First-principles data

RPBE//rev-vdW-DF2 predicts that the reaction cyclo[C(CC)CHCHCHCHCH]* → cyclo[C(CC)CCHCHCHCH]* + H* on Mo(111) (remark: not checked against measurements) has a reaction energy at infinite separation of the adsorbed species of -0.27 eV.

optB88-vdW//r²SCAN+rVV10 predicts that the reaction O-H* + Ru(PhEt)(Et-chd) → O-Ru(PhEt)(Et-chd·H)* (Ru(PhEt)(Et-chd) = (1-ethyl-1,4-cyclohexadiene)(ethylbenzene)ruthenium) on OH- and NH-terminated β-Si$_{3}$N$_{4}$(0001) (6.0 OH/nm², 6.0 NH/nm²) (1.50 nm² cell) (remark: not checked against measurements; the slab has a lower form) has a reaction energy to the adsorbed products, relative to the separated reactants of -0.60 eV.

optB88-vdW//rev-vdW-DF2 predicts that the reaction cyclo[CH2CH2CH2CH2CH2]* → cyclo[CH2CH2CH2CH2CH]* + H* on Ru(10-15) (remark: not checked against measurements) has a reaction energy at infinite separation of the adsorbed species of -0.49 eV.

rev-vdW-DF2 predicts that conversion of surface-bound cyclo[C(CH$_{2}$)CHCHCHCH] to cyclo[C(CH)CHCHCHCH] by O adatoms, with OH* as co-product, on Rh(111) (remark: not checked against measurements) has a reaction energy at infinite separation of the adsorbed species of 0.76 eV.